Calculated properties

* Pca2_1 Hf₀.₅Zr₀.₅O₂ (001) slab in vacuum (6 cation layers), polar axis c, Hf and Zr in alternate planes, with 1 H2O taken up on each face per 26 Å² cell, faces named by its polarization as cut: r2SCAN on r2SCAN+rVV10 geometries (remark: not checked against measurements; the film left that phase as it relaxed, and what it became depends on the search; sensitive to the arrangement of H) vacuum level difference between the polar faces (positive minus negative) -0.41 eV